{"formula": "monoclinic ZnGaInO4", "sg": "P2/m, #10", "case": "F in an interstitial position (F_i), Ga and Zn ordered in rows, charge 0, spin 1/2, about Cs symmetry, nucleus: In with 6 O at 2.16 to 2.25 Å, 5.15 Å from the atom with the most spin", "xc": "HSE", "remark": "the isotropic part lacks core polarization", "principal ¹¹⁵In hyperfine coupling constant of smallest magnitude [MHz]": -7.69, "indium-115 hyperfine tensor eigenvalue with the second-largest absolute value [MHz]": -7.94, "principal ¹¹⁵In hyperfine coupling constant of largest magnitude [MHz]": -7.97}